Computed values

La5As4Sb (I4/mmm), ε_biax = +0.75% in the (001) plane / WC / density of states within about 0.2 eV of the Fermi level: 0.093 states/eV per atom
Ni2Co7 (Immm), ε_biax = +2% in the (100) plane / N12 / density of states within about 0.2 eV of the Fermi level: 1.171 states/eV per atom / spin polarisation near the Fermi level: -76.02 % / largest spin moment on one atom: 1.620 μB